Computed values

Task: estimate the PBEsol+DMFT result for CsMnVF6 (P312).
Answer: largest screened d-shell local moment in the paramagnetic phase 4.916 Bohr magnetons and largest instantaneous d-shell magnetic moment 4.924 Bohr magnetons

Task: estimate the GGA-PBEsol result for FeGe₃Mn₂ (#65).
Answer: D_calc 7.440 g/cm³, average nearest-neighbor distance ⟨d_NN⟩ 2.462 Å, a-axis length 5.014 Å, lattice constant b 8.538 Å, unit cell dimension c 3.999 Å and Ge-site bond length averaged over the 6 nearest neighbours 2.470 Å

Task: estimate the SevenNet-l3i5 (machine-learned potential) result for FeV₂ (#164).
Answer: ΔH_f -0.15 eV/atom

Task: estimate the r²SCAN+D3(BJ) result for AuNbS3 (P21/m).
Answer: ΔH_f -0.77 eV/atom